First-principles data

Ga<sub>2</sub>HfSnO<sub>7</sub> (P-1)
functional: HSE06
volume: 11.6 Å³ per atom

Ca<sub>3</sub>VO<sub>4</sub> (Pm-3m)
functional: r2SCAN+U
energy of formation: -2.94 eV per atom

DyScSe<sub>3</sub> (Pnma), (100) slab
functional: r2SCAN
surface energy: 0.75 J/m²

Ge4Si3H2Se3Cl6 (P21/c)
functional: r2SCAN+rVV10
energy of formation: -0.69 eV per atom

OsV<sub>2</sub>S<sub>6</sub> (P6<sub>3</sub>/mcm), (0001) slab
functional: r2SCAN+rVV10
surface energy: 0.18 J/m²

Mn<sub>5</sub>Ga<sub>2</sub>Al (I4/mmm)
functional: r2SCAN
energy of formation: -0.20 eV per atom

KNaSb<sub>2</sub>Se<sub>4</sub> (P1)
functional: r2SCAN+rVV10
remark: without LO-TO splitting
top optical phonon: 246 cm⁻¹

NaBaTa2O5N (P4mm)
functional: r2SCAN
calculated band gap: 1.47 eV

Sr<sub>2</sub>Pd<sub>3</sub>O<sub>8</sub> (R-3m)
functional: Boltzmann equation in r2SCAN
share of the lattice thermal conductivity that is tunnelling between modes at 300 K by the Boltzmann equation in r2SCAN: 1.63 %
ratio of the best direction's lattice thermal conductivity to the worst's at 300 K by the Boltzmann equation in r2SCAN: 1.40
lattice thermal conductivity in r2SCAN at 300 K in the worst direction: 15.1 W/(m K)
mean width of the phonons, as a share of their frequency, at 300 K by the Boltzmann equation in r2SCAN: 0.69 %
mean lattice thermal conductivity at 300 K by the Boltzmann equation in r2SCAN: 19.16 W/(m K)

TlCuHfS3 (Pnma)
functional: strained cells' levels (r2SCAN, without spin-orbit coupling)
electrons' deformation potential: 1.6 eV

BaOs2Si2 (Fddd)
functional: r2SCAN
energy of formation: -0.54 eV per atom

Zn<sub>2</sub>Sn<sub>2</sub>SbAs<sub>3</sub> (C2)
functional: r2SCAN+rVV10
energy of formation: -0.19 eV per atom